{"formula": "Mo3Pt", "sg": "Pm-3m", "xc": "LDA", "computed energy gap [eV]": 0.00, "experiment": "Mo3Pt (phase not stated): band gap 0 eV (a metal, no gap)"}
{"formula": "MoSn2S3Se3", "sg": "Cm", "xc": "HSE06", "computed energy gap [eV]": 0.40}
{"formula": "CaH12O6Br2", "sg": "P321", "case": "+0.5% uniaxial strain parallel to [0001]", "xc": "HSE06@PBE", "computed energy gap [eV]": 5.50}
{"formula": "Li2BiSbTe4", "sg": "Pmma", "xc": "PBE+D3(BJ)", "computed energy gap [eV]": 0.00}
{"formula": "η2-AlCu", "case": "+1.2% uniaxial strain parallel to [001]", "xc": "PBE", "computed energy gap [eV]": 0.00, "experiment": "unstrained AlCu (C2/m): band gap 0 eV (metallic, no gap)"}
{"formula": "WMo3S6Se2", "sg": "Pm", "case": "-1% uniaxial strain parallel to [010]", "xc": "LDA", "computed energy gap [eV]": 0.82}
{"formula": "CoVTe4", "sg": "P-6m2", "xc": "r2SCAN+rVV10", "computed energy gap [eV]": 0.00}
{"formula": "KAgO", "sg": "R3m", "xc": "HSE06", "computed energy gap [eV]": 0.00}
{"formula": "Co2SSb2O", "sg": "Pm", "case": "ε_biax = +1.5% in the (010) plane", "xc": "PBEsol", "computed energy gap [eV]": 0.00}
{"formula": "Sr2ZrVO6", "sg": "P4/mmm", "case": "+4.5% biaxial strain in the (001) plane, other dimensions held", "xc": "HSE06", "remark": "doubtful: the run may have ended in a false, metastable or unconverged electronic or spin state", "computed energy gap [eV]": 0.00}
{"formula": "Sn2HfTiO6", "sg": "Fm-3m", "xc": "r²SCAN", "computed energy gap [eV]": 2.16}
{"formula": "corundum-type indium oxide", "case": "ε_biax = -1% in the (0001) plane", "xc": "HSE06@PBE", "computed energy gap [eV]": 2.46, "experiment": "unstrained In2O3 (corundum type, R-3c): band gap 3.0 eV (approximate)"}
{"formula": "FePI", "sg": "Pmn21", "case": "+2% uniaxial strain along [010]", "xc": "PBE", "computed energy gap [eV]": 0.25}
{"formula": "InGaO3", "sg": "Cm", "case": "uniaxial strain ∥ [010]: -3.6%, transverse dimensions constant", "xc": "HSE03", "computed energy gap [eV]": 2.67, "experiment": "unstrained InGaO3 (β-Ga2O3 type, C2/m): band gap 3.3 eV (approximate)"}
{"formula": "SnHfSSe3", "sg": "P3m1", "xc": "RPBE", "computed energy gap [eV]": 0.56}
{"formula": "SnSi6C7", "sg": "R3m", "case": "+1.5% uniaxial strain parallel to [1-100]", "xc": "PBEsol", "computed energy gap [eV]": 0.62}
{"formula": "Hf2TiCN2", "sg": "Imm2", "case": "under biaxial strain of +2.25% in the (001) plane, other dimensions fixed", "xc": "PBEsol", "computed energy gap [eV]": 0.00}
{"formula": "CsCdF2I", "sg": "Pmmm", "case": "on the lattice of CsPbF2I", "xc": "PBE+D3(BJ)", "computed energy gap [eV]": 1.73}
{"formula": "cuprite cuprous oxide", "case": "ε_biax = -1.2% in the (110) plane", "xc": "PBE0", "computed energy gap [eV]": 2.85, "experiment": "unstrained Cu2O (cuprite, Pn-3m): band gap 2.1 eV"}
{"formula": "MgNi2O3", "sg": "P-3m1", "xc": "PBEsol0", "computed energy gap [eV]": 4.67}
{"formula": "NbSiC2", "sg": "Pm", "xc": "LDA", "computed energy gap [eV]": 0.00}
{"formula": "Zn2Sn2P3As", "sg": "C2", "case": "+2% biaxial strain in the (010) plane", "xc": "PBEsol+U", "computed energy gap [eV]": 0.58}
{"formula": "AlYO3", "sg": "P3m1", "xc": "LDA", "computed energy gap [eV]": 3.02}
{"formula": "ordered Hf0.5Ti0.5O2", "sg": "I-4m2", "case": "at p = 5 GPa", "xc": "HSE06", "computed energy gap [eV]": 3.81, "experiment": "Hf0.5Ti0.5O2 (orthorhombic, Pbcn): optical gap 3.42 eV (film, as deposited, indirect allowed transition, XPS Hf:Ti 0.48:0.52, optical absorption)"}
{"formula": "W2S3Se", "sg": "Cm", "case": "+1% biaxial strain in the (100) plane", "xc": "PBE+D3(BJ)", "computed energy gap [eV]": 0.84}
{"formula": "AlBNP", "sg": "P3m1", "case": "ε_biax = +1% in the (0001) plane", "xc": "PBE", "computed energy gap [eV]": 1.26}
{"formula": "nickel", "sg": "Fm-3m", "case": "at p = 6 GPa", "xc": "PBEsol", "computed energy gap [eV]": 0.00, "experiment": "Ni (Fm-3m) at ambient pressure: band gap 0 eV (a metal, no gap)"}
{"formula": "YP", "sg": "P63/mmc", "xc": "PBEsol", "computed energy gap [eV]": 0.00, "experiment": "YP (Fm-3m): band gap 1.0 eV"}
{"formula": "tin(IV) fluoride", "sg": "I4/mmm", "case": "ε_biax = -1.6% in the (001) plane", "xc": "PBEsol", "computed energy gap [eV]": 3.26}
{"formula": "alpha-aluminum fluoride", "case": "+2.25% shear, axes [1-100] and [11-20]", "xc": "PBE", "computed energy gap [eV]": 7.90, "experiment": "unstrained AlF3 (R-3c): band gap 11.0 eV (approximate value)"}
{"formula": "3R-tungsten disulfide", "sg": "R3m", "case": "at p = 0.5 GPa", "xc": "HSE06@PBE", "computed energy gap [eV]": 1.43, "experiment": "WS2 (3R, R3m) at ambient pressure: optical gap 2.07 eV"}
{"formula": "WMoTe4", "sg": "P-6m2", "case": "+1.6% biaxial strain in the (0001) plane", "xc": "rev-vdW-DF2", "computed energy gap [eV]": 0.61}